Simulation summary

At the WC level, the (11-20) surface of AgCl in R3m (8.4 Å film) shows an electron affinity of 4.76 eV. In experiments on AgCl (Fm-3m), the electron affinity is 3 eV.